At the r2SCAN level, perovskite RbFeF3 shows a volume of 14.4 Å³ per atom.
According to r2SCAN+U, Li7Co3O10 (space group P-1) has a largest atomic moment of 1.50 μB, a magnetisation of 0.00 T and a lead of parallel spins over the best other order of -2 meV per magnetic atom.
At the r2SCAN+U level, Sr2FeO4 (strontium iron oxide) (space group Cmce) shows a density of 5.29 g/cm³ and an energy above competing phases of -24 meV/atom.
At the r2SCAN level, Cu2TiGa intermetallic (space group Fm-3m) shows a density of 7.67 g/cm³, an energy above competing phases of 19 meV/atom, a cohesive energy of 4.09 eV/atom and a states at Fermi level of 0.39 per eV per atom.
At the r2SCAN+rVV10 level, K2W3Mo3Te6 (potassium tungsten molybdenum telluride) (space group P-6) shows a bulk modulus of 37 GPa.
At the r2SCAN level, ZrIrSn intermetallic (space group P-62c) shows a formation energy of -0.83 eV per atom.
At the r2SCAN+rVV10 level, Li2MnBr6 (lithium manganese bromide) (space group R-3) shows a volume of 24.4 Å³ per atom.
At the r2SCAN level, Hf2Ti3SiAs2 (space group Cmcm) shows a density of 8.46 g/cm³, an energy above competing phases of 31 meV/atom, a cohesive energy of 5.59 eV/atom and a states at Fermi level of 0.57 per eV per atom.
According to the Bethe-Salpeter equation (on r2SCAN's bands), Be2B2O5 (space group P21) has a binding energy of the lowest singlet exciton by the Bethe-Salpeter equation of 1.200 eV, a height of the first bright exciton above the lowest singlet of 0.000 meV, a separation of the lowest singlet from the first that isn't dark of 0.000 meV, a total oscillator strength of the first bright exciton of 0.18 per nm³, a best-polarised oscillator strength of the first bright exciton of 0.5 per nm³ and a height of the lowest singlet exciton above the lowest triplet of 232.5 meV.
At the r2SCAN level, Ba5Al12 intermetallic (space group Immm) shows a density of 3.39 g/cm³, an energy above competing phases of 46 meV/atom and a cohesive energy of 3.38 eV/atom.
According to r2SCAN+rVV10, NiMn2SbO6 (space group P1) has a formation energy of -1.74 eV per atom.
At the r2SCAN level, CsTmMo2O8 (space group Pccm) shows a density of 5.44 g/cm³ and an energy above competing phases of -44 meV/atom.
At the r2SCAN+rVV10 level, RaMn2Bi2 intermetallic (space group I4/mmm) shows a magnetic moment of 0.00 μB per atom.
At the r2SCAN level, Li2OsTaO6 (space group Pc) shows a formation energy of -2.22 eV per atom.
At the r2SCAN+U+rVV10 level, CoTeO4 (space group Pnc2) shows a formation energy of -1.23 eV per atom.
At the r2SCANh level, Li2CaSiS4 (space group I-42m) shows a formation energy of -1.55 eV per atom.